At the transition-state theory with Eckart tunneling on r²SCAN-D4//ωB97X-D3(BJ) level, the gas-phase protolysis MoOCl2F2 + HF → MoOClF3 + HCl (remark: the same calculation in ωB97M-V missed its lab check on rates) shows a log10 of the high-pressure-limit rate constant (cm³ molecule⁻¹ s⁻¹) at 100 °C of -15.2, a log10 of the high-pressure-limit rate constant (cm³ molecule⁻¹ s⁻¹) at 200 °C of -14.8, a log10 of the high-pressure-limit rate constant (cm³ molecule⁻¹ s⁻¹) at 300 °C of -14.5 and a log10 of the high-pressure-limit rate constant (cm³ molecule⁻¹ s⁻¹) at 400 °C of -14.3.

At the rev-vdW-DF2 level, the band of the in-plane vibration of H bonded to three Mo (the 2nd highest in wavenumber of 3 such; 3 modes per cell) at the reacting site after the step SiH2* → SiH* + H* (earlier: SiH4 dissociates at its bond to H, then the fragment gives H to the face) on pristine Mo(110) (supercell cross-section 1.1 nm²) (remark: not checked against measurements; the product may have lower forms) shows an IR band intensity per simulation cell (electric field along the surface normal) of 0.1 km/mol.

At the r²SCAN ΔSCF on HSE06 geometries level, an O atom (bonded to 3 Al at 1.75 to 1.87 Å; 3.7 Å from the defect's centre; 1.7 Å into the amorphous Al2O3 from the interface) at an O vacancy (charge 0; 3.0 Å into the amorphous Al2O3 from the interface) in a stack of all-amorphous ZrO$_{2}$-on-Al$_{2}$O$_{3}$ stack (remark: atoms' shifts narrowly missed their lab check; one small model of the interface) shows a XPS binding-energy shift of O 1s from the same atom's defect-free value of -0.05 eV.

According to GGA-PBEsol, Ta$_{i}$ in 4H-SiC (4H polytype, charge state +3) (remark: from a small supercell, whose images affect the defect strongly) has a Ta–C distance (4th to 5th nearest C atoms) of 2.31 Å, a Ta–C stretching force constant for the 4th to 5th nearest C atoms of 4.2 eV/Å², a d(Ta–Si) for the 2nd–3rd nearest Si atoms of 2.41 Å, a k$_{stretch}$(Ta–Si) for the 2nd–3rd closest Si atoms to Ta of 12.7 eV/Å², a Ta–Si distance (4th to 5th nearest Si atoms) of 2.49 Å and a Ta–Si stretching force constant for the 4th to 5th nearest Si atoms of 10.5 eV/Å².

According to rev-vdW-DF2, cleavage of hydrogen from surface-bound AlHI$_{2}$, with AlI$_{2}$ and H both staying adsorbed, on Ni$_{2}$Al$_{3}$(10$\bar{1}$1) terminated by aluminum (remark: this method puts whole depositions too far uphill) has a reaction energy E$_{rxn}$, non-interacting separate adsorbates of 0.21 eV.

At the r²SCAN level, an O atom (of a hydroxyl; neighbours Zn at 1.99 Å (which has 5 O), In at 2.25 Å (6 O), In at 2.33 Å (5 O); H at 0.988 Å; 0.99 Å from the defect) at interstitial H (charge +1; as a hydroxyl; nearest metals Zn at 2.5 Å, In at 2.8 Å, In at 2.9 Å, In at 2.9 Å and In at 3.0 Å) in In-Ga-Zn oxide (amorphous, 10:1:1 metal atomic ratio) (remark: not checked against measurements; a learned potential made the glass; without the cell's charged background, about 0.2 eV higher per unit of positive charge; with the core hole its sign may differ) shows an initial-state O 1s core-level shift (CLS) from the mean O binding energy in the defect-free film of 0.74 eV and an initial-state oxygen 1s core-electron binding energy minus that of the same atom without the defect of 1.15 eV.

At the HSE06-D3(BJ)//r²SCAN+rVV10 level, the reaction Cu* + 2 HCl(g) + TMEDA(g) → Cu vacancy holding 2 H + CuCl2(TMEDA)(g) (TMEDA = tetramethylethylenediamine) at a top Cu atom (originally bonded to 3 O) on (111)-oriented CuO with a clean surface (1.39 nm^2 surface supercell) (remark: not checked against measurements; another spin state is close in energy; r2SCAN+rVV10 distorts this crystal's cell) shows a ΔE$_{rxn}$ per atom removed (overall reaction) of -2.23 eV.

According to DD-PBE0 on HSE06 geometries, Vac$_{O}$–Ba$_{Hf}$ in monoclinic HfO$_{2}$ (charge -3, spin 1/2, on the O site with 3 Hf at a mean 2.08 Å, about C1 symmetry, nucleus: Hf with 6 O at 2.15 to 2.41 Å, with the most spin) (remark: hardly checked against measurements for such a metal; the orbital term is left out, and may be large; the isotropic part lacks core polarization) has an A$_{iso}$(¹⁷⁷Hf) of 136 MHz and a dipolar ¹⁷⁷Hf hyperfine coupling constant T (A∥ = a$_{iso}$ + 2T) of -9.65 MHz.

At the ωB97M-V/SMD//B3LYP-D4 level, the aqueous oxidation of the Ge-Ge bond of GeH2(GeH3)-GeH3 (a cluster model of germanium) by H2O2 with HF (3 further explicit waters, etchant at 1 mol/L, its parts already together, one-step oxidation) (remark: this method missed its lab check; the change with temperature is unreliable; B3LYP-D4 and ωB97M-V disagree, so the saddle may be misplaced; probably too high, as this functional overestimates saddles with a long O-O bond; ωB97M-V's barriers for Ge and SiGe are far above those from measured etch rates) shows a log10 of the reaction rate per bond in 1/s from the Eyring equation at 80 °C with the preassociated etchant complex at 1 M of -13.0.

According to r²SCAN on HSE06 geometries, Ge$_{Ga}$–Ca$_{Ga}$ in monoclinic Ga$_{2}$O$_{3}$ (charge +1, spin 1/2, on the Ga site with 4 O at a mean 1.84 Å and the Ga site with 6 O at a mean 2.00 Å, about C1 symmetry, nucleus: Ga with 4 O at 1.81 to 1.91 Å, 1.91 Å from the atom with the most spin) has a ⁶⁹Ga nuclear quadrupole coupling eQV_zz/h of 33.1 MHz and a Voronoi spin population of the atom of -0.006 electrons.

At the HSE level, Au on Si's site next to Sb on Si's site in diamond cubic Si (space group Fd-3m) (charge 0, spin 1, about C3v symmetry, nucleus: Sb with 3 Si at 2.52 to 2.53 Å and 1 Au at 2.62 Å, part of the defect, 2.62 Å from the atom with the most spin) (remark: the ground state is unsure) shows a ¹²¹Sb nuclear quadrupole coupling constant of 280 MHz, an asymmetry of the EFG tensor of 0.00, a Voronoi spin population of the atom of 0.011 electrons, a s-orbital spin population in the atom's PAW sphere of -0.004 electrons, a p-orbital spin population in the atom's PAW sphere of -0.006 electrons and a d-orbital spin population in the atom's PAW sphere of 0.009 electrons.

According to r²SCAN+rVV10, the band of the O-H stretch of weakly hydrogen-bonded OH bonded to Si (the higher in wavenumber of 2 such; 3 modes per cell) at the reacting site before the step O-HfCl3* + Me2NNH2 → O-HfCl2(NHNMe2)* + HCl (earlier: HfCl4 binds at O-H and loses Cl as HCl) on (101) surface of α-cristobalite SiO$_{2}$ with 4.9 Q³ silanols/nm² (supercell cross-section 1.6 nm²) (remark: such values missed their lab check in r2SCAN+rVV10; rough for a hydrogen-bonded group) has an anharmonicity-corrected wavenumber (Morse model) of 3581 1/cm.